{"formula": "cubic calcium gallium germanide (Ca8GaGe3)", "sg": "Pm-3m", "xc": "DFT (PBEsol)", "remark": "the magnetic order is undecided", "net magnetic moment μ [μ_B/atom]": 0.08}
{"formula": "CsRbMo3Tc3Sb3Se3", "sg": "P21/m", "xc": "r2SCAN+rVV10", "net magnetic moment μ [μ_B/atom]": 0.00}
{"formula": "trigonal Sr3MgCdSb2Te2", "sg": "P3m1", "xc": "r2SCAN+rVV10", "net magnetic moment μ [μ_B/atom]": 0.00}
{"formula": "triclinic copper niobium oxide (CuNbO3)", "sg": "P-1", "xc": "DFT (r2SCAN)", "net magnetic moment μ [μ_B/atom]": 0.00}